compound; space group; measured; functional; result
ramsdellite-type TiO2; -; TiO2 (anatase, I41/amd): hole mass 0.8 m_e (298 K); r²SCAN; "hole mass along the a-axis 1.4 m_0; m_h* along c 1.5 m_0; b-axis hole effective mass 6.7 m_0"
monoclinic Sb2O2(CO3); Cm; -; r²SCAN+rVV10; "m_h at 6° to the (100) plane normal 1.2 m_0; b-axis hole effective mass 1.5 m_0; effective mass of holes at 6° to the c-axis 3.1 m_0"
monoclinic Cs2CeI4Br2; C2/m; -; r²SCAN+rVV10; "b-axis hole effective mass 0.64 m_0; m_h* along c 0.87 m_0; m_h* normal to the bc plane 32 m_0"
monoclinic francium iron sulfide (FrFeS2); C2/c; -; r²SCAN+rVV10; "effective mass of holes at 9° to the c-axis 0.81 m_0; b-axis hole effective mass 1.9 m_0; m_h at 9° to the (100) plane normal 5.1 m_0"